First-principles data

| formula | space group | case | method | remark | result |
|---|---|---|---|---|---|
| amorphous In-Zn oxide (In:Zn = 1:2) | - | O atom (bonded to 2 In and 2 Zn; 3.07 Å from the defect) (the lower in coupling of 2 such) at interstitial H (charge -1; as a hydroxyl; nearest metals Zn at 2.4 Å, In at 2.4 Å, In at 2.8 Å, Zn at 3.0 Å and In at 3.0 Å) | HSE06 on r2SCAN geometries | such values missed their lab check; a learned potential made the glass; it may ionize in a larger cell; metals trap two of the electrons, and in HSE06 such forms are almost never as stable as charge +1; the sign means little, as η is near 1 | ¹⁷O quadrupolar coupling constant C_Q -2.00 MHz |
| polar orthorhombic (Pca21) ZrO2 with Mg on 6.25% of the cation sites and compensating vacancies on 3.12% of the O sites | - | (001) film at 0% biaxial strain, one quasi-random Zr30Mg2O62 cell | r2SCAN | not checked against measurements | a lattice parameter 5.257 angstrom; unit-cell edge b 5.077 angstrom; c lattice parameter 5.108 angstrom |
| bare Ir(111) | - | Zn atom (in C2H5Zn; bonded to C, and to 3 Ir of the surface) of reacted ZnEt2 (split into C2H5Zn (on Ir) and C2H5 (on Ir)), coverage 0.98 per nm² | PBEsol ΔSCF on r2SCAN+rVV10 geometries | not checked against measurements; other products may be lower | core-level Zn 2p3/2 binding-energy shift (relative to Zn bonded to 2 C in gaseous ZnEt2, after adding the adsorbate-free surface's work function) -1.95 eV |
| moly disilicide (MoSi2) | I4/mmm | shear displacement of 1/2[1-11] across the (110) slip plane, between atomic planes 2.26 Å apart | r2SCAN | - | Burgers vector magnitude of the slip 4.518 angstrom |
| acetylacetone (enol) adsorbed on α-cristobalite SiO2(101) with 2.4 OSiMe3 and 2.4 OH per nm² | - | coverage 0.61 per nm², intact | CCSD(T)-corrected RPA+rSE//r2SCAN+rVV10 | not checked against measurements; distant slab atoms move, so it may depend on the cell's size; one of several forms of this termination; at best metastable, as a reacted form is lower in r2SCAN+rVV10 | adsorption energy (negative if bound) -0.70 eV |
| H at the coincidence-site-lattice interface Cu(111)/bcc Ta(110) | - | one solute atom per 0.78 nm², matched at 14:10 surface cells, rotated by 10.2°, Ta strained by 3.1% and -2.7% | r2SCAN | not checked against measurements; an idealized interface, with no sites tried inside the Ta; the conductor would break within itself first | free-surface segregation energy from an interstitial site in bulk Cu (negative if bound) (solute on the Ta fracture surface) -1.46 eV |
| hexagonal gallium(III) nitride | - | Sr_Ga, net spin 2 μB at charge +1 and 1 μB at charge 0 | DD-r2SCAN | - | mass-weighted lattice relaxation ΔQ between the +1 and 0 charge states 2.30 amu^½ Å; maximum displacement of any atom between the q = +1 and q = 0 geometries 0.15 angstrom |
| fluorine-passivated Si(100)-2×1 surface with one fluorine atom on each dimer atom | - | etch step (*Si)SnF3 + HF(g) → *SiH + SnF4(g) (HF breaking the last Sn-Si back bond; once the site has reacted with 2 F2; Sn in place of the reacting Si atom), 1.18 nm² cell | r2SCAN+rVV10 | this method missed its lab check on barriers; may include the relief of strain in an etched pit | reverse barrier height measured from the adsorbed product state 1.19 eV |
| 4H-carborundum | - | Zn_Si, 4H polytype, hexagonal (h) Si site, neutral, 2 unpaired electrons, 1e20 defects/cm³ | PBEsol (partly with r2SCAN force constants) + T-matrix and Boltzmann transport | the same calculation in r2SCAN missed its lab check; leaves out scattering by the defect's spin or reorientation; rough, as its electronic state depends on the k-points; sensitive to a small gap between the defect's levels | average phonon-defect scattering rate at 2 THz due to the mass difference only 0.16 ns⁻¹; average phonon-defect scattering rate at 3 THz due to the mass difference only 1.0 ns⁻¹; average phonon-defect scattering rate at 4 THz due to the mass difference only 4.5 ns⁻¹; average phonon-defect scattering rate at 6 THz due to the mass difference only 78 ns⁻¹; average phonon-defect scattering rate at 8 THz due to the mass difference only 94 ns⁻¹; average phonon-defect scattering rate at 12 THz due to the mass difference only 48 ns⁻¹ |
| 2H-tungsten(IV) selenide | - | Ru_W, with the pure elements as reservoirs | r2SCAN+rVV10 with HSE06 band edges | not checked against measurements | defect formation energy at mid-gap 2.03 eV; stable charge state q at midgap E_F 0.00 e |
| Mo_1 on monolayer MoTe2 | - | - | rev-vdW-DF2 | the same calculation in r2SCAN+rVV10 missed its lab check on barriers; the adatom is metastable, as it's lower once it enters or rearranges the surface; assumes that the spin changes freely along the path; functionals disagree on its spin | lowest hopping diffusion barrier 0.274 eV |
| isolated system of one neutral arsenic atom and one neutral antimony atom | - | lowest electronic state found, relative to the separate atoms | scalar-relativistic PBE0 | not checked against measurements | interaction energy at a separation of 0.7 Å 819.8 eV; interaction energy at a separation of 0.8 Å 500.8 eV; interaction energy at a separation of 0.9 Å 305.5 eV; interaction energy at a separation of 1 Å 189.3 eV; interaction energy at a separation of 1.1 Å 120.1 eV; interaction energy at a separation of 1.2 Å 77.56 eV |
| zinc-blende AlAs | F-43m | Se on As's site, charge +1, no free-carrier scattering | PBEsol (partly with r2SCAN force constants) + T-matrix and Boltzmann transport | the same calculation in r2SCAN missed its lab check on dopants that give free carriers; the defect's scattering is probably a little low; the change in the bonds probably reaches beyond the atoms calculated | defect concentration for a 10% reduction in lattice thermal conductivity at 300 K 1.2e+20 cm^-3 |
| Si-O bond-breaking step in wet etching of Ti silicate by aqueous HF (cluster model Si(OH)3-OTi(OH)3) | - | 3 further explicit waters, etchant at 1 mol/L, associative path | r2SCAN-D4/SMD//B3LYP-D4 | this method missed its lab check; includes the metal's uptake of water; the metal may hold too few waters; forms with a further bridge, which can be much lower, were left out | product-complex free energy at 25 °C, referenced to the free reactants -1.6 kJ/mol |
| fluorinated (-111)-oriented slab of monoclinic ZrO2 with 18.0 × 10¹⁴ fluorine atoms per cm² | - | reaction Zr* + 4 F* + 3 Ga(NMe2)3(g) → Zr vacancy + ZrF(NMe2)3(g) + 3 GaF(NMe2)2(g) at a top Zr atom (originally bonded to already come out onto the surface, 6.4 Å from its site, and has 6 F), in a rebuilt form of the surface, 1.33 nm² cell | HSE06-D3(BJ)//r2SCAN+rVV10 | r2SCAN+rVV10 missed its lab check on which materials etch; the surface has many rebuilt forms, and lower ones may exist; the surface is metastable, as it has a lower form | overall reaction energy, normalized per atom removed 3.76 eV |
| clean Cu(111) compared with amorphous SiO2 with an OH density of 4.1 nm⁻² | - | initial uptake of dichlorobis(cyclopentadienyl)hafnium after the inhibitor bis(dimethylamino)dimethylsilane (100 Pa; a layer with a one-molecule gap in each cell wherever it stays), precursor at 10 Pa | transition-state theory on optB88-vdW//r2SCAN+rVV10 (no better than guessing on published processes) | r2SCAN+rVV10 missed its lab check on sticking probabilities; first steps on ideal surfaces, not a film's selectivity; one patch of a glass that a learned potential made; the limits are for a further step that takes 1 s or no time; the reference surface relaxed to a lower form; the slab has a lower form; this approach missed its lab check on selectivity; uptake on Cu(111) may be too high; uptake on SiO2 may be too high | lower limit of log10 of the uptake-rate ratio Cu(111)/SiO2 at 150 °C -1.6; lower limit of log10 of the uptake-rate ratio Cu(111)/SiO2 at 250 °C -3.3; lower limit of log10 of the uptake-rate ratio Cu(111)/SiO2 at 350 °C -2.8; upper bound for the uptake rate on Cu(111) relative to that on SiO2, as log10, at 150 °C 5.7; upper bound for the uptake rate on Cu(111) relative to that on SiO2, as log10, at 250 °C 4.8; upper bound for the uptake rate on Cu(111) relative to that on SiO2, as log10, at 350 °C 4.1 |
| one Br atom replacing one Si atom 3.2 Å under the Si-terminated (110) face of Mo3Si | - | - | r2SCAN+rVV10 on rescaled rev-vdW-DF2 geometries | the same calculation in rev-vdW-DF2 missed its lab check on pure metals | energy to replace one silicon atom with bromine, referred to gaseous HBr less half a molecule of H2 and to solid silicon 5.67 eV |
| InGaZnO4 with an amorphous structure | - | metal with a share of the trapped electrons at interstitial H (charge -1; with two electrons trapped on metals) | LAK ΔSCF on r2SCAN geometries | not checked against measurements; a learned potential made the glass; without the cell's charged background, about 0.2 eV higher per unit of positive charge; some sites may ionize in a larger cell; some sites aren't minima in HSE06; most sites include a lasting rearrangement of the glass; most sites are probably less stable than at charge +1 | mean In 3d core-level binding-energy shift over the 14 sites bonded to 5 O (relative to the In mean in the defect-free film) -0.49 eV; avg. ΔBE(Zn 2p) (23 Zn sites, vs. mean Zn BE of the defect-free film) -0.17 eV; Zn 2p BE shift vs. the defect-free film's Zn mean (lowest of 23 Zn sites) -0.95 eV; Zn 2p chemical shift with respect to the average Zn 2p binding energy in the defect-free film, highest of 23 sites where that atom is zinc 0.25 eV; mean Zn 2p core-level binding-energy shift over the 19 sites bonded to 3 O (relative to the Zn mean in the defect-free film) -0.22 eV; mean Zn 2p core-level binding-energy shift over the 3 sites bonded to 4 O (relative to the Zn mean in the defect-free film) 0.00 eV |
| hydroxylated (-111) surface of monoclinic HfO2 with 2.3 terminal and 2.3 bridging OH groups per nm² | - | surface Hf atom (bonded to 6 O and H, and to C of the adsorbate; 1.8 Å below the adsorbate-free surface's top heavy atom) beside intact adsorbed AlMe2(OiPr), coverage 0.76 per nm² | r2SCAN ΔSCF on r2SCAN+rVV10 geometries | its lab check passed, but had no case like this; its calibration, in a metal, may not carry over; less sure for a transition metal in a compound | binding energy E_b of the hafnium 4f7/2 level with respect to the vacuum level of the surface without adsorbates (calibrated to one measured line) 21.42 eV |
| bare Cu(111) | - | bis(cyclopentadienyl)ruthenium adsorbed on a full inhibitor layer of butylphosphonic acid (bound by BuPO3H2 → PC4H10O3* + ½ H2; 5.4 per nm²), less one molecule per cell,, 1.48 nm² cell | optB88-vdW//r2SCAN+rVV10 | not checked against measurements; the reference layer relaxed to a lower form | non-dissociative adsorption energy (negative if bound) -0.63 eV |
| reaction Ru(Me-amd)2(CO)2* → Ru(Me-amd)(CO)2* + Me-amd* on Ru(10-15) | - | Me-amd: N,N'-dimethylacetamidinate | rev-vdW-DF2 | this method puts whole depositions too far uphill | Δ_rE for separately adsorbed species -1.55 eV |
| the reaction Co(Me-amd)2(g) + 4/3 AlH(CH3)2(g) → CoAl(s) + 1/3 AlH2(Me-amd)(g) + 5/3 CH3CN(g) + 13/6 C2H4(g) + 5/3 HCN(g) + 25/6 H2(g) | - | Me-amd: N,N'-dimethylacetamidinate | RPBE//rev-vdW-DF2 | this method missed its lab check, putting depositions too far uphill | reaction energy without zero-point or thermal corrections 2.28 eV; reaction free energy at 200 °C with each gas at 1 bar -3.28 eV; reaction free energy at 300 °C with each gas at 1 bar -4.23 eV; reaction free energy at 400 °C with each gas at 1 bar -5.18 eV |
| MoBr4* dissociation to MoBr3* + Br* on I/Mo(110) with 5.3 I atoms/nm² | - | 1.12 nm² cell | optB88-vdW//rev-vdW-DF2 | this method puts whole depositions too far uphill; the layer rearranges into a higher form than its reference, and a lower one may exist | Δ_rE for separately adsorbed species -0.74 eV |
| amorphous Si28B24N54C8H10 cell representing SiBCN with 8 at.% H | - | one Kr atom, at one cell's bottleneck, in a ring of 8 Si, 3 B and 11 N atoms, centred 1.94 Å from the nearest atom of the undisturbed glass, closest contact Kr to H 2.37 Å | r2SCAN+rVV10 | the glass is a bond-switching model | jump length across the barrier 6.1 angstrom; maximum host-atom displacement between the endpoints of the migration step 0.3 angstrom; saddle-point energy of that single hop relative to its higher-energy endpoint (lower-precision settings) 2.45 eV; single-hop migration barrier from the deeper site (coarser settings) 2.48 eV |
| amorphous In-Ga-Zn oxide (In:Ga:Zn = 5:1:6) | - | Zn atom (neighbours O at 1.95, 1.96, 1.99 and 2.00 Å; nearest metal Zn at 3.04 Å; 2.65 Å from the defect) at interstitial H (charge 0; as H on metal; nearest metals Ga at 1.8 Å, Zn at 2.6 Å, Zn at 2.7 Å, Ga at 2.7 Å and In at 3.1 Å) | r2SCAN | a learned potential made the glass; the isotropic part lacks core polarization; this form is never the stable one in HSE06 | ⁶⁷Zn isotropic hf coupling -7.2 MHz; smallest-magnitude principal value of the ⁶⁷Zn hyperfine tensor -6.9 MHz; intermediate-magnitude principal value of the ⁶⁷Zn hyperfine tensor -7.2 MHz; ⁶⁷Zn hyperfine tensor eigenvalue of greatest magnitude -7.5 MHz |
| reaction TiI* → Ti* + I* on Si-terminated TiSi(210) (axes b < c < a) | - | - | harmonic transition-state theory on RPBE//rev-vdW-DF2 | - | log10 of the forward rate constant in s⁻¹ at 200 °C 0.7; log10 of the forward rate constant in s⁻¹ at 300 °C 2.9; log10 of the forward rate constant in s⁻¹ at 400 °C 4.4; common logarithm of the rate constant of the back reaction in s⁻¹ per site, at 300 °C and unit coverages 13.1 |
| reaction Ti(CH3)Cl3(g) + [AlCl3]2(g) + 7/2 H2(g) → TiAl(s) + Al(CH3)Cl2(g) + 7 HCl(g) | - | - | CCSD(T) with measured sublimation enthalpies and rev-vdW-DF2's formation energy of the solid | - | ΔH_rxn(298 K) 7.66 eV |
| C | Fd-3m | Y on C's site, neutral, 1 unpaired electron | HSE06 (partly with r2SCAN force constants) + T-matrix and Boltzmann transport | the same calculation in r2SCAN missed its lab check; leaves out scattering by the defect's spin or reorientation; rough, as it's largely extrapolated to long waves; from a small supercell, whose images affect the defect strongly; rough, as an atom is too loosely held to be harmonic | κ_ph (T = 300 K, n_def = 1 × 10²¹ cm⁻³) 82.2 W m-1 K-1 |
| the gas-phase dissociative ionization e⁻ + BHFCl → BHF⁺ + Cl + 2 e⁻ | - | - | r2SCAN-D4//ωB97X-D3(BJ) | not checked against measurements | thermochemical threshold at 0 K 13.38 eV |
| wurtzite AlN with 25% B on the cation sublattice | - | stress-free, one quasi-random Al36B12N48 cell | LDA | - | ε_⊥(0) relative to c at fixed strain 8.82; static relative permittivity ε_r along c at constant strain 12.98 |
| bare NiSi(010), in the setting Pnma, whose b is the shortest axis | - | surface Si atom (bonded to 4 Ni and Si, and to I of the adsorbate; level with the adsorbate-free surface's top heavy atom; one of 2 alike) beside intact adsorbed SiH2I2, coverage 0.89 per nm² | r2SCAN+rVV10 | the thin slab distorts; the surface is metastable, as it has a lower form; partly dissociated, with a bond stretched by over 18%; at best metastable, as a reacted form is lower | shortest Si–Ni bond 2.25 angstrom; maximum Si–Ni bond length 2.40 angstrom; bond distance R(Si–Si) 2.44 angstrom; Si(surface)-I(adsorbate) bond distance 2.70 angstrom |
| aqueous-phase scission of the gallium–nitrogen bond in Ga(OH)2(H2O)-NH2 (a molecular model for GaN) by HCl | - | 3 further explicit waters, etchant at 1 mol/L, its parts already together, a path on which the metal first binds the new group | PBE0-D3(BJ)/SMD//B3LYP-D4 | this method missed its lab check; the change with temperature is unreliable; the metal has fewer neighbors than in many solids, so may react far more easily than its film; the metal may hold too few waters; ωB97M-V's barriers on metals are below measured ones | common logarithm of the transition-state theory (TST) rate per bond per second with 1 molar pre-associated etchant at 80 °C 6.5 |